First-principles data

formula	symmetry	case	functional	remark	result
CH2CHCH* on the Si-terminated hexagonal MoSi2(10-11) surface	-	-	rev-vdW-DF2	-	net Bader charge of the adsorbate -1.29 e; work function shift on adsorption at 1 adsorbate per 1.07 nm² -0.51 eV; highest adsorbate normal-mode frequency (harmonic approximation) 3012 cm⁻¹
normally bonded O atom near the interface of amorphous Al2O3 on bixbyite In2O3(001)	-	1.9 Å into the amorphous Al2O3 from interface 1, total charge +1, reaction: O-H → H on another O, sought towards the channel's middle	r2SCAN	one path at one site in one model; the reactants have a lower arrangement; not checked against measurements	ΔE‡ (forward) 0.21 eV
gaseous SiHF2	-	name: difluorosilyl radical	PBE0-D3(BJ)//ωB97X-D3(BJ)	this method's mean absolute error is over its lab check's limit	adiabatic electron affinity EA_ad 1.61 eV
α-cristobalite SiO2(101) with 4.9 single silanols per nm²	-	O atom (in C4H10AlO4; bonded to H and O; accepting an H bond from O, donating an H bond to O) of the adsorbed product of the step O-AlMe(OiPr)* + O3 → O-Al(OiPr)(CH2-OOOH)* (earlier: AlMe2(OiPr) monomer binds at O-H and loses Me as CH4), coverage 0.61 per nm²	PBEsol ΔSCF on r2SCAN+rVV10 geometries	not checked against measurements; the product may have lower forms; less sure, as electrons probably drifted into a level that the hole pulls down	O 1s CLS vs. O-bonded O in gas-phase O3 -2.51 eV
[Bi(NH2OH)(H2O)7]3+ (solvent: water)	-	dodecahedral, singlet, ligand bound by 1 O on N, protonated at amine N; ligand, in any protonation state: hydroxylamine	ωB97M-V/SMD//B3LYP-D4 with 12 explicit outer waters	-	total IAO charge of the explicit outer hydration shell 0.68 e
MgO	-	P dopant on a Mg site, in the q = +3 charge state	r2SCAN	-	direction-independent on-site spring constant k of phosphorus 32.8 eV/Å²
[Co(C3H5NO2S)(H2O)3] in aqueous solution	-	octahedral, quartet, ligand bound by 1 amine N, 1 carboxyl O and 1 thiol S; ligand, in any protonation state: L-cysteinate	ωB97M-V/SMD//B3LYP-D4 with no outer waters	-	IAO charge on Co 1.31 e; intrinsic atomic orbital charge on the L-cysteinate ligand -1.52 e; average intrinsic atomic orbital (IAO) charge per coordinated water molecule 0.07 e; maximum hydrogen IAO charge 0.428 e; integrated spin density on Co 2.73
amorphous ternary oxide containing indium and gallium in a mole ratio of 3 to 1	-	In atom (bonded to 5 O; 2.59 Å from the defect) at interstitial H (charge +1; as a hydroxyl; nearest metals In at 2.6 Å, In at 2.6 Å, Ga at 2.8 Å, In at 2.8 Å and In at 3.2 Å)	r2SCAN	such values missed their lab check, which had only other elements; a learned potential made the glass; includes a lasting rearrangement of the glass	¹¹⁵In quadrupolar coupling constant C_Q -113 MHz; electric-field-gradient (EFG) asymmetry η 0.32
polar orthorhombic (space group No. 29) ZrO2 co-substituted with Al (3.12% of cation sites) and Gd (3.12% of cation sites) plus compensating O-site vacancies (1.56% of O sites)	-	at zero stress, one Zr30AlGdO63 SQS realization, spatially uniform switching, roles of polar and spacer layers exchanged	PBEsol	not checked against measurements	switching barrier E_b 26.7 meV per formula unit; reaction energy of polarization switching, E_final − E_initial, without dopant rearrangement 21.8 meV per formula unit; P_s = ΔP/2 along the c axis 45.1 μC/cm²
β-Ga2O3	C2/m	interstitial Si, with the pure elements as reservoirs	r2SCAN with HSE06 band edges	a lower state may be missing; an unsure finite-size correction; not checked against measurements	defect formation energy at mid-gap -2.26 eV; favoured charge state with the Fermi energy at the middle of the band gap 4 e
4H-SiC(000-1), otherwise H-terminated	-	reaction AlCl3(g) → AlCl2* + Cl* (dissociative adsorption) at two neighbouring top atoms (bare C and bare C), 0.98 nm² slab cell	r2SCAN+rVV10	-	change in zero-point energy on adsorption, before reaction 0.05 eV
isolated neutral Li–Ag atom pair	-	lowest-lying state found, central collision (b = 0), energy in the centre-of-mass frame	scalar-relativistic r2SCAN	not checked against measurements	distance of closest approach at 1 eV 1.578 angstrom; distance of closest approach at 3 eV 1.442 angstrom; distance of closest approach at 10 eV 1.212 angstrom; distance of closest approach at 30 eV 0.978 angstrom; distance of closest approach at 100 eV 0.721 angstrom; distance of closest approach at 300 eV 0.506 angstrom
β-Si3N4(0001) with 6.0 NH2/nm² and 6.0 NH/nm²	-	band of the scissor of NH2 bonded to Hf and Si (the lower in wavenumber of 2 such; 2 modes per cell) at the reacting site after the step N-H* + Hf(OMe)4 → N-Hf(OMe)3* + MeOH, lateral cell size 1.5 nm²	PBEsol	not checked against measurements; the product may have lower forms	IR intensity per cell from the dynamic dipole normal to the surface 31 km/mol
pre-reaction complex for the gas-phase reaction MoOCl4 + Si(OH)2(OSiH3)2 → MoO(OSi(OH)(OSiH3)2)Cl3 + HCl	-	singlet; second reactant: a molecular model of a geminal silanol; surface modeled: silica	ωB97M-V//ωB97X-D3(BJ)	not checked against measurements	enthalpy relative to the separated reactants at 298 K -70.9 kJ/mol
an O vacancy near the interface of amorphous Al2O3 on amorphous InGaZnO4	-	0.2 Å into the amorphous InGaZnO4 from interface 1, total charge 0, reaction: the O vacancy + H2 → 2 H on its cations	r2SCAN	one path at one site in one model; not checked against measurements	initial-state energy relative to the isolated neutral site and gas-phase H2 0.38 eV; FS energy referenced to the separated reactants, neutral site and gas-phase H2 0.84 eV
bare Cu(111)	-	reaction HBpin → B(pin)* + H* (HBpin = pinacolborane), 0.88 nm² cell, gas at 10 Pa	transition-state theory on rev-vdW-DF2//r2SCAN+rVV10	this method missed its lab check on sticking probabilities; assumes that the H is carried off	log10(net TOF / s⁻¹) at 150 °C, without competing reactions 0.7; log10(net TOF / s⁻¹) at 250 °C, without competing reactions 0.6; log10(net TOF / s⁻¹) at 350 °C, without competing reactions 0.7; log10(net TOF / s⁻¹) at 450 °C, without competing reactions 0.7
SiGe (F-43m) with N on 3.7% of the Ge sites (8.7×10²⁰ cm⁻³)	-	ordered alloy, periodic array of neutral dopants, at the undoped r2SCAN lattice, site symmetry 3m, no spin-orbit coupling	r2SCAN	not checked against measurements; another form is close in energy, and other methods may prefer it	shift ΔE of the lowest CBM-derived majority-spin level upon doping -0.137 eV; spectral weight of the lowest level arising from conduction-band-edge splitting in the majority-spin channel 53 %; shift ΔE of the second-lowest CBM-derived majority-spin level upon doping 0.206 eV; spectral weight of the second-lowest level into which the conduction band edge splits (majority spin) 32 %
decomposition of surface-bound SiHF2 to surface-bound SiHF and fluorine adatom on W(110)	-	-	r2SCAN+rVV10//rev-vdW-DF2	not checked against measurements	reaction energy for separately adsorbed reactants and products -0.12 eV
a free-standing (001) film of 6 cation layers cut from polar orthorhombic (Pca21) ZrO2	-	polar axis c, 1×2 cell, with 2 × (OH⁻ added on the positive face and H⁺ added on the negative face), doped with 1 Si for Zr per 53 Å² cell, dopants in the middle layers	r2SCAN+rVV10	not checked against measurements	mean effective coordination number (ECoN) of Si 4.0; average nearest-neighbor bond length of Si 1.668 angstrom; average Bader charge on the silicon atoms 3.20 e; average change in host bond vectors far from the dopant sites 0.07 angstrom
gas-phase dissociative ionization e⁻ + MoCl4(NMe2) → MoCl4⁺ + NMe2 + 2 e⁻	-	-	B2GP-PLYP-D3(BJ)//ωB97X-D3(BJ)	not checked against measurements; spin-contaminated	thermochemical threshold E_th(0 K) 10.49 eV
O interstitial in amorphous InGaZnO4 (cooling rate 3 K/ps)	-	at a site where it rests at charge 0 as a peroxide ion, with O bonded to Zn at 1.97 Å, Ga at 2.11 Å, In at 2.29 Å, and O bonded to Zn at 2.08 Å, Zn at 2.14 Å, Fermi level at the conduction band minimum, against ½O2	HSE06 (relaxed in HSE06)	a learned potential made the glass; not checked against measurements, and a related check on crystals missed; one site in one model	defect formation energy, q = -2 -1.01 eV
polar orthorhombic (space group No. 29) HfO2 co-substituted with La (6.25% of cation sites) and Y (6.25% of cation sites) plus compensating O-site vacancies (3.12% of O sites)	-	at zero stress, one Hf28La2Y2O62 SQS realization, spatially uniform switching, roles of polar and spacer layers exchanged	r2SCAN+rVV10	-	V‡ per cation site 34.27 Å3; theoretical band-gap energy (at the transition state) 4.21 eV
isolated neutral Cs–Os atom pair	-	lowest-lying state found, central collision (b = 0), energy in the centre-of-mass frame	scalar-relativistic CCSD(T)	not checked against measurements; lacks spin-orbit coupling, which matters here	distance of closest approach at 1 eV 2.168 angstrom; distance of closest approach at 3 eV 1.992 angstrom; distance of closest approach at 10 eV 1.779 angstrom; distance of closest approach at 30 eV 1.552 angstrom; distance of closest approach at 100 eV 1.276 angstrom
amorphous SiBCN network in which 8% of the atoms are hydrogen (simulation cell Si28B24N54C8H10)	-	reaction Si-C + H2 → Si-H + H-C of one molecule with one Si-C bond, at one 1.77 Å bond picked for a low transition state and for a low product, with the attacked Si bonded to 2 N and 1 C, and the leaving C to 1 B and 2 Si at angles of 110° and 117° to the bond, in the product	r2SCAN+rVV10	the glass is a bond-switching model; other bonds change too; the attacked bond doesn't fully break	Bader effective charge of the Si being attacked 2.88 e; Bader charge of the leaving carbon -2.07 e; Bader charge q of the attacking H from the incoming molecule -0.66 e; net Bader charge on the transferring H 0.04 e